orthorhombic In₃AlP₃As [Amm2, #38] by r2SCAN → lowest zone-centre optic mode frequency (negative when imaginary) 53.99 cm-1, Tr(κL)/3 at 300 K 28.39 W/(m·K), average κL at 300 K (isotopically pure) 28.49 W/(m·K)